DFT results

Compound & Space group & Case & Functional & Remark & Formation energy [eV] \\
\hline
La2Pd2Bi & P4/mbm & neutral La vacancy, 30-atom cell, from the pure elements & PET-OMAD-S (machine-learned potential) & - & 3.19 \\
Ta3W & R-3m & neutral Ta-on-W antisite, 32-atom cell, W-rich & PET-OMat-S (machine-learned potential) & - & 0.11 \\
Rh-Pd compound RhPd$_{4}$ & R$\bar{3}$m & neutral interstitial N atom, 35-atom cell, Pd-rich growth conditions & BEEF-vdW & doubtful: it includes the strain energy of another functional's geometry & 1.77 \\
Ge$_{7}$Se$_{3}$SnTe$_{5}$ & Pm & neutral Ge on the Se site (site 1 of 3), 32-atom supercell, referenced to the pure elements & r²SCAN & - & 1.76 \\